crystal; symmetry; case; theory; result
Sc2RuPd; Fm-3m; -; HSE12; "electronic DOS in a window of about ±0.2 eV centered on the Fermi energy 0.227 states/eV per atom; Fermi velocity averaged over the Fermi surface 6.292 10⁵ m/s"
InAl3Sb4; Pmm2; uniaxially strained by -0.8% along [100]; r²SCAN; "energy difference ΔE with respect to the unstrained lattice 0.490 meV per atom; stress along the uniaxial loading direction (positive for tension) -0.641 GPa"
CaGeO3 perovskite; Pnma; -1.5% (100) biaxial strain; r²SCAN; "longest Ca–neighbour distance in the first coordination sphere 2.565 Å; lattice strain Δd/d0 of the (100) planes 1.098 %"
ZrBiSe; Immm; -; HSE06; lowest optical phonon frequency at Γ (imaginary shown as negative) 45.39 cm-1